ScTe [P42/mcm]
functional: r2SCAN+rVV10
calculated band gap: 0.00 eV

RbK2NaMg6Sn2O12 [#12]
functional: DFT-HSE06
calculated band gap: 4.66 eV

CsNb3O8 [C2/m]
functional: DFT-HSE06
calculated band gap: 4.03 eV

K4SnS4 [#114]
functional: DFT-HSE06
calculated band gap: 3.53 eV

Bi16GeSi11O47(O2) [#1]
functional: DFT-HSE06
calculated band gap: 5.07 eV

Be8BCl3F16 [#25]
functional: DFT-r2SCAN
calculated band gap: 5.47 eV

Ag22Cu8TiTa8MoTe40 [#81]
functional: DFT-r2SCAN
calculated band gap: 0.44 eV

La4CuAl3O12 [R-3c]
functional: DFT-HSE06
calculated band gap: 2.58 eV

thorium pyrophosphate [#2]
functional: DFT-HSE06
calculated band gap: 7.37 eV

Na2CaMn2GeV2O12 [#142]
functional: DFT-HSE06
calculated band gap: 2.65 eV

Sc6WO12 [#148]
functional: DFT-HSE06
calculated band gap: 4.68 eV

BaYCuTe3 [#63]
functional: DFT-HSE06
calculated band gap: 1.16 eV

RaHfS3 [#62]
functional: DFT-HSE06
calculated band gap: 1.82 eV

AgZn6Al17O32 [P-4m2]
functional: DFT-r2SCAN
calculated band gap: 1.95 eV

SrLaZnTaO6 [#4]
functional: HSEsol
calculated band gap: 5.63 eV

lithium borocarbide [#194]
functional: evGW0
calculated band gap: 1.75 eV